{"formula": "Au2Ag3Pd3In2", "sg": "Pm, #6", "case": "Pm order with 58% unlike pairs", "xc": "PBEsol", "mean atomic volume [Å3/atom]": 17}
{"formula": "zincblende magnesium sulfide", "xc": "PBE", "volumetric mass density [g/cc]": 2.025, "mean distance to the closest neighbouring atom [Å]": 2.467, "lattice parameter a [Å]": 5.697, "mean distance d_avg of the 4 nearest atoms from the Mg site [Å]": 2.467, "measured": "a = 5.62 Å (zincblende); MgS (cubic, Fm-3m): density 2.68 g/cm³ (298 K)"}
{"formula": "sodium chloride", "sg": "Fm-3m, #225", "case": "on the lattice of NaBr", "xc": "PET-OMAD-S (machine-learned potential)", "remark": "without LO-TO splitting", "highest phonon wavenumber at q = 0 (without LO–TO splitting) [cm-1]": 98, "measured": "unstrained NaCl (cubic, Fm-3m): zone-centre TO phonon 164 cm⁻¹"}
{"formula": "MnFe4Pd2Ni3", "sg": "P4mm, #99", "xc": "PET-OMat-S (machine-learned potential)", "Hill shear modulus [GPa]": 79.34, "E_VRH [GPa]": 206.8, "second-order elastic constant C11 [GPa]": 300.1, "second-order elastic constant C12 [GPa]": 63.02, "second-order elastic constant C13 [GPa]": 149.4, "second-order elastic constant C33 [GPa]": 257.4}